DFT results

HSE06 gives the Ba8Ca(100) surface [I4/mmm] (6.4 Å film) a WF of 2.3 eV.

HSE06 gives the Sc3Rh(010) surface [Pnma] (12.6 Å film) a WF of 3.0 eV.

r2SCAN+rVV10 gives the (100) surface of TiCo4Ge6 [I-42m] (9.1 Å film) a WF of 4.6 eV.

PBEsol predicts that the Co4Pt5Zn(110) surface [P4/mmm] (3.8 Å film) has a WF of 5.2 eV.

r²SCAN gives the (100) surface of Fe5Ni7 [C2/m] (15.8 Å film) a WF of 4.6 eV.

r2SCAN+D3(BJ)-ATM predicts that the Ti4C(10-11) surface [R-3m] (7.7 Å film) has a WF of 3.2 eV.

PBEsol predicts that the (11-20) surface of CuCrS2 [R3m] (3.5 Å film) has a WF of 4.9 eV.

vdW-DF-cx predicts that the Mg6InBi5(010) surface [P-1] (19.6 Å film) has a WF of 3.8 eV.

HSE06 gives the (101) surface of Sc2Sb [P4/nmm] (14.7 Å film) a WF of 2.7 eV.

r²SCAN predicts that the Ti2NbAl3(11-20) surface [P-3m1] (4.5 Å film) has a WF of 4.1 eV.

LDA gives the Y2NiGe(010) surface [P21/m] (8.2 Å film) a WF of 3.5 eV.

SCAN+rVV10 gives the V3Ni2(101) surface [I4/mmm] (9.9 Å film) a WF of 4.4 eV.